Task: estimate the LAK on r²SCAN geometries result for an In atom (with a share of the trapped electrons; neighbours O at 2.15 and 2.55 Å; H at 2.34 Å; nearest metal Zn at 2.95 Å; 2.34 Å from the defect) at an O vacancy holding one H (charge -1; as H on metal; the missing O was bonded to 1 In, 1 Ga and 1 Zn; nearest metals In at 2.2 Å, In at 2.6 Å, Ga at 3.3 Å, Zn at 3.6 Å and Ga at 3.8 Å) in amorphous 2:1:1 indium-gallium-zinc oxide (remark: such values missed their lab check, which had only other elements; a learned potential made the glass; it may ionize in a larger cell; metals trap two of the electrons, and in HSE06 such forms are almost never as stable as charge +1; includes a lasting rearrangement of the glass).
Answer: quadrupole coupling C_Q of ¹¹⁵In -377 MHz and field-gradient asymmetry η 0.07

Q: What does r²SCAN+rVV10 give for a (110)-stacked superlattice of MgO and CaO, both in the sodium chloride structure (3 and 1 cation planes in turn, stress-free, space group Pmmm) (remark: not checked against measurements)?
A: The mean bond length of Mg is 2.153 Å, the shortest bond of Mg is 2.071 Å, the effective coordination number of Mg is 5.9, the largest displacement of Mg from its ideal site is 0.07 Å, the mean bond length of Ca is 2.249 Å and the shortest bond of Ca is 2.204 Å.

Q: What does r²SCAN+rVV10 give for P42/nmc-phase ZrO₂ whose cation sites are 6.25% La and whose O sites are 1.56% vacant, the vacancies compensating the dopant (lattice-matched to the polar phase's (001) plane under -1% biaxial strain, own minimum-energy orientation, cation disorder from a single Zr₃₀La₂O₆₃ SQS)?
A: The volume per cation site is 33.96 Å³ and the mean in-plane stress (positive if tensile) is -3.0 GPa.

Q: What does HSE06//r²SCAN+rVV10 give for geminally hydroxylated α-quartz SiO₂(0001) (9.7 silanols per nm²) after 3.5 OH per nm² have been replaced with F (1.44 nm² surface cell)?
A: The shift of the vacuum level from the unmodified surface (against the potential deep in the slab) is 0.20 eV.

Q: What does optB88-vdW//rev-vdW-DF2 give for the elementary step SiBr₄* + * → SiBr₃* + Br* on W(110) (remark: the same calculation in rev-vdW-DF2 missed its lab check; it probably has a faster way to split; no saddle, as the path falls straight to the products; a reactant or product has no intact minimum; further bonds break past the saddle)?
A: The energy of the proposed path's top relative to the gas-phase reactant is -3.32 eV.

Q: What does rev-vdW-DF2 give for the dissociation of adsorbed Ru(CO)₄ into adsorbed Ru(CO)₃ and CO on the Al-terminated RuAl(100) surface (remark: this method missed its lab check; it probably has a faster way to split)?
A: The activation barrier from the adsorbed reactant is 0.03 eV and the energy of the transition state relative to the gas-phase reactant is -3.05 eV.

Task: estimate the r²SCAN+rVV10 result for an (100)-oriented 180° domain boundary in polar orthorhombic HfO₂, space group Pca2_1 (with the tetragonal pattern reversed and the polar layers in register, at +1% biaxial strain across the polar axis) (remark: not checked against measurements).
Answer: calculated band gap (of a single domain, on the supercell's k-mesh) 5.0 eV, calculated band gap (with the walls, on the supercell's k-mesh) 4.6 eV, valence band edge relative to a single domain's 0.25 eV and conduction band edge relative to a single domain's -0.07 eV

Q: What does rev-vdW-DF2 give for a (110)-oriented surface of cubic AlMo₃ (Pm3̄n, no. 223) (outer planes as cut: Mo2/Mo2/Mo2/Al2 at depths of 0.0/0.9/1.8/2.6 Å) (remark: not checked against measurements)?
A: The work function is 4.2 eV.

Q: What does optB88-vdW//r²SCAN+rVV10 give for the reaction Hf(MeCp)2Me(OMe) → Hf(MeCp)2(OMe)* + Me* (Hf(MeCp)2Me(OMe) = methoxo(methyl)bis(methylcyclopentadienyl)hafnium) on a-Al₂O₃ with a surface OH coverage of 7.2 per nm² (2.22 nm² supercell) (remark: not checked against measurements; one patch of a glass that a learned potential made; other bonds change too; the slab has a lower form)?
A: The reaction energy (from the separated reactants to the adsorbed products) is -0.80 eV.

Q: What does optB88-vdW//rev-vdW-DF2 give for Ti(HBr)N adsorbed on the N/Ti-terminated TiN(100) surface (remark: the same calculation in rev-vdW-DF2 missed its lab check; some starts fell apart, so it may be short-lived)?
A: The formation energy (against Ti(s), HBr(g), NH3(g) and H2(g)) is 0.27 eV.

Q: What does DD-PBE0 give for an interstitial O₂ molecule in amorphous In-Ga-Zn oxide (In:Ga:Zn = 10:1:1) (cavity-adjacent position occupied in the 0 charge state by spin-triplet O₂, with a 2.43 Å In–O bond and the second O uncoordinated by metal) (remark: a learned potential made the glass; not checked against measurements, and a related check on crystals missed; one site in one model)?
A: The effective correlation energy U is 0.33 eV.

Q: What does r²SCAN + SOC + Boltzmann transport with a constant relaxation time give for tetragonal Cu₆BaAs₂ (P4/mmm, no. 123) (r2SCAN-relaxed structure) (remark: the same calculation in r2SCAN missed its lab check on Hall coefficients for a constant mean free path)?
A: The ordinary weak-field Hall coefficient at 295 K (negative if electron-like) (field along a) is 5.14 ×10⁻¹⁰ m³/C, the ordinary weak-field Hall coefficient at 295 K (negative if electron-like) (field along c) is -4.88 ×10⁻¹⁰ m³/C and the ordinary weak-field Hall coefficient at 295 K (negative if electron-like) (averaged over directions) is 1.80 ×10⁻¹⁰ m³/C.

Q: What does HSE06 at r²SCAN's lattice give for Ga on Ge's site next to interstitial H in rutile GeO2 (P42/mnm) (charge 0, C1 symmetry, local vibrational mode: the 2nd highest of 3, a bend or wag of H across its bond to O)?
A: The harmonic wavenumber is 1269 cm-1.

Task: estimate the ωB97M-V//ωB97X-D3(BJ) result for the gas-phase dissociation ZrCl(OEt)⁺ → ZrCl⁺ + OEt (remark: not checked against measurements; a structure keeps a stray imaginary mode).
Answer: dissociation energy at 0 K 5.37 eV

Q: What does scalar-relativistic LDA give for an isolated Mg⁰–Ru⁰ atom pair (lowest potential curve found, separated-atom asymptote set to zero) (remark: not checked against measurements)?
A: The interaction energy (1.1 Å apart) is 55.17 eV, the interaction energy (1.2 Å apart) is 34.67 eV, the interaction energy (1.3 Å apart) is 22.03 eV, the interaction energy (1.4 Å apart) is 14.17 eV, the interaction energy (1.5 Å apart) is 8.717 eV and the interaction energy (1.6 Å apart) is 5.181 eV.

Q: What does r²SCAN+rVV10//rev-vdW-DF2 give for H2 adsorbed on Mo(321) precovered with 13.5 H per nm² (1.11 nm² cell) (remark: the same calculation in rev-vdW-DF2 missed its lab check on clean surfaces)?
A: The adsorption energy (negative if bound) is -0.31 eV.

Q: What does G0W0 from r²SCAN + r²SCAN+rVV10 relaxation energies give for a P substitutional on Se (P_Se) in cristobalite-like GeSe₂ (I4̄2d, no. 122) (remark: not converged with the cell's size; not checked against measurements)?
A: The transition level above valence band (+1/0) is 0.61 eV and the transition level above valence band (0/-1) is 1.29 eV.

Q: What does RPBE on r²SCAN geometries give for Al migration by the interstitial mechanism in Nb2N (P-31m) (remark: not checked against measurements)?
A: The migration barrier (within the (001) plane) is 1.66 eV, the migration barrier (in all three dimensions) is 2.19 eV, the solution energy at the highest saddle (against bulk Al) is 6.59 eV, the energy of the true interstitial above the lowest form, where it takes a host atom's site is 0.31 eV and the migration barrier as a true interstitial, never resting on a host atom's site is 1.35 eV.

Q: What does HSE06 give for Al on Si's site next to Al on Si's site in diamond cubic Si (Fd-3m) (in its lowest form at each charge)?
A: The transition level above valence band (0/-1) is 0.48 eV, the pressure coefficient of the transition level's height above the valence band (0/-1) is -7 meV/GPa and the pressure coefficient of the transition level's depth below the conduction band (0/-1) is -11 meV/GPa.

Q: What does r²SCAN+rVV10 give for the reaction Hf(NMe2)4 → Hf(NMe2)3* + NMe2* (Hf(NMe2)4 = tetrakis(dimethylamido)hafnium) at a full inhibitor layer of trimethoxy(propyl)silane (bound by Si(nPr)(OMe)3 → SiC5H13O2* + CH3O*; 1.3 per nm²), less one molecule per cell, on bare TiSi₂(001) in the C54 phase (1.57 nm² supercell) (remark: the slab has a lower form)?
A: The Bader charge of the reacting Si atom at the transition state is -0.90 e, the Bader charge of the reacting Hf atom at the transition state is 2.13 e and the Bader charge of the reacting N atom at the transition state is -1.21 e.

Task: estimate the LAK on r²SCAN geometries result for an O atom (neighbours Ga at 1.87 Å (which has 4 O), Ga at 1.92 Å (4 O), Ga at 2.07 Å (5 O); 2.29 Å from the defect) at an O vacancy (charge +1; the missing O was bonded to 3 Ga; nearest metals Ga at 1.7 Å, Ga at 2.0 Å, Ga at 2.3 Å, Ga at 3.1 Å and Ga at 3.2 Å) in non-crystalline Ga₂O₃ (remark: a learned potential made the glass; this form is never the stable one in HSE06).
Answer: net s spin on the atom (in its PAW sphere) 0.008 electrons and net p spin on the atom (in its PAW sphere) 0.039 electrons

Task: estimate the rev-vdW-DF2 result for cyclo[C(CH2CH3)CH2CH2CH2CH] adsorbed on Al/Ir-terminated IrAl(110).
Answer: zero-point energy change on adsorption -0.01 eV, net Bader charge on the adsorbate -0.18 e, work function change on adsorption (one adsorbate per 1.02 nm²) -1.02 eV and highest harmonic wavenumber of the adsorbate 3013 cm-1

Q: What does HSE06 give for a Ge substitutional on Ti (Ge_Ti) in tetragonal TiPbO₃ (using elemental reference phases for the atomic chemical potentials) (remark: a hybrid suits this metal reservoir poorly; not checked against measurements)?
A: The formation energy with Fermi level in mid gap is 5.07 eV, the most stable charge with Fermi level in mid gap is 0.00 e and the formation energy with Fermi level at valence band top (charge 0) is 5.07 eV.

Task: estimate the detailed balance with unit sticking on RPBE//rev-vdW-DF2 result for HF on Si-terminated tetragonal MoSi₂(112) (remark: the same calculation in rev-vdW-DF2 missed its lab check on binding energies).
Answer: log10 of the desorption rate constant in s⁻¹ (200 °C) 13.2, log10 of the desorption rate constant in s⁻¹ (300 °C) 13.2 and log10 of the desorption rate constant in s⁻¹ (400 °C) 13.2

Q: What does B2GP-PLYP-D3(BJ)//ωB97X-D3(BJ) give for the gas-phase DI process e⁻ + VO(OH)₂ → 2e⁻ + VO(OH)⁺ + OH (remark: not checked against measurements)?
A: The thermochemical threshold energy at 0 K is 12.69 eV.

Task: estimate the r²SCAN result for an In atom (with a share of the trapped electrons; neighbours O at 2.08, 2.11, 2.19 and 2.45 Å; nearest metal In at 2.73 Å; 3.54 Å from the defect) at interstitial H (charge -1; as a hydroxyl; nearest metals In at 2.6 Å, In at 2.7 Å, In at 2.8 Å, In at 2.9 Å and In at 3.0 Å) in non-crystalline In₂O₃ (remark: such values missed their lab check, which had only other elements; a learned potential made the glass; metals trap two of the electrons, and in HSE06 such forms are almost never as stable as charge +1; includes a lasting rearrangement of the glass).
Answer: quadrupole coupling C_Q of ¹¹⁵In -292 MHz and field-gradient asymmetry η 0.48

Task: estimate the B3LYP-D4/C-PCM result for the first intermediate in the aqueous cleavage of the Si-O bond of SiH(OSiH3)2-OSiH3 (a cluster model of hydrogen silsesquioxane) by water (3 further explicit waters, in pure water, associative path; at this point: adduct).
Answer: Si-O distance (bond to the leaving group) 1.680 Å

Q: What does scalar-relativistic r²SCAN give for an isolated Li⁰–Au⁰ atom pair (most stable electronic state found, plus sign indicates excess positive charge on the Au side)?
A: The dipole moment (0.4 Å apart) is -2.14 D, the dipole moment (0.45 Å apart) is -2.06 D, the dipole moment (0.5 Å apart) is -1.99 D, the dipole moment (0.6 Å apart) is -2.06 D, the dipole moment (0.7 Å apart) is -2.59 D and the dipole moment (0.8 Å apart) is -3.58 D.

Task: estimate the r²SCAN+rVV10 result for monoclinic P21/c ZrO₂ with 6.25% cation-site Gd doping and 1.56% of O sites vacant for charge compensation (zero external stress, random alloy modelled by one Zr₃₀Gd₂O₆₃ SQS).
Answer: mean Bader charge of Gd 2.20 e, mean Bader charge of Zr 2.68 e and mean Bader charge of O -1.34 e

Task: estimate the HSE06 on r²SCAN+rVV10 geometries result for a slab model of the orthorhombic Pca21 Hf₀.₅Zr₀.₅O₂ (011) surface (free-standing, 4 cation layers) (polar c axis, layer-by-layer Hf/Zr ordering, no adsorbates) (remark: not checked against measurements; it may have no barrier to the lower form; only metastable).
Answer: vacuum level at the polarization's positive face minus that at its negative face -0.54 eV

Task: estimate the PBEsol result for an adsorbed Ru monomer on a pseudomorphic Zn double layer on Cu(111) (remark: the same calculation in r2SCAN+rVV10 missed its lab check on metal adatoms; the adatom is metastable, as it's lower once it enters or rearranges the surface; functionals disagree on its spin; the added element's arrangement is assumed).
Answer: adsorption energy from the free atom (negative if bound) -4.560 eV

Task: estimate the PBEsol + Landauer transport result for interstitial O at the Σ3 (112)[11̄0] STGB in CsCl-structured NiAl (boundary loaded with 1.24 solute atoms per nm²) (remark: the same calculation in r2SCAN missed its lab check on pure metals' clean boundaries).
Answer: specific resistance added to the clean boundary's 0.122 fΩ m², specific resistance 0.402 fΩ m², mean electron reflection probability 29.7 % and Landauer conductance per area 0.7386 ×10¹⁵ S/m²